Simulation summary

When a 2D sheet of ReMoS$_{4}$ is calculated with RPBE, the WF is 4.40 eV.
When Ru$_{2}$PbSrO$_{6}$ (Fm-3m, cubic) is calculated with PBEsol+U (remark: doubtful), the magnetic moment per atom is 0.35 μB/atom.
When hexagonal GaInO$_{3}$ (+3% axial strain along [0001] at fixed cross-section) is calculated with MACE-MPA-0+D3(BJ) (machine-learned potential), the energy difference ΔE with respect to the unstrained lattice is 8.010 meV/atom and the uniaxial stress (tension positive) is 7.028 GPa.
When Co$_{4}$Ir$_{2}$TaW (Amm2, orthorhombic) is calculated with PET-OMat-S (machine-learned potential), the cell volume per atom is 13.0 Å^3/atom.